VSiC2 (P63mc), -2.25% uniaxial strain along [1-100] | GGA-PBEsol | mean density of states in a window of roughly ±0.2 eV centred on EF 0.496 states/eV per atom | ΔE vs. the undeformed cell 5.830 meV per atom | stress along the uniaxial loading direction (positive for tension) -7.609 GPa